Calculated properties

1. CH$_{3}$ on Ni-terminated delta-Ni$_{2}$Si(100) (axes b < a < c): detailed balance with unit sticking on r²SCAN+rVV10//rev-vdW-DF2 (remark: the same calculation in rev-vdW-DF2 missed its lab check on binding energies) log10 of the desorption rate constant in s⁻¹ (200 °C) -5.1, log10 of the desorption rate constant in s⁻¹ (300 °C) -1.3, log10 of the desorption rate constant in s⁻¹ (400 °C) 1.3
2. polar orthorhombic (Pca21) Hf0.5Zr0.5O2 with uncompensated vacancies on 1.56% of the O sites, (111) film at -2% biaxial strain, one quasi-random Hf16Zr16O63 cell, single domain, axis 1 the long one and 3 along the polarization as counted from fluorite: LDA (remark: not checked against measurements) elastic constant C11 448 GPa, elastic constant C22 410 GPa, elastic constant C33 357 GPa, elastic constant C23 139 GPa, elastic constant C13 148 GPa, elastic constant C12 198 GPa
3. gas-phase dissociative electron attachment e⁻ + SiMe(SH) → Si(SH) + CH3⁻: PBE0-D3(BJ)//ωB97X-D3(BJ) (remark: not checked against measurements) thermochemical threshold energy at 0 K 3.06 eV
4. HI on Co(0001): rev-vdW-DF2 (remark: this method missed its lab check) adsorption energy (negative if bound) -0.60 eV